Calculated properties

Y₄CSe₃ (space group I4/mmm, tetragonal) by DFT-r2SCAN → reflectance dip wavelength 680 nm, reflectivity at the dip 13 %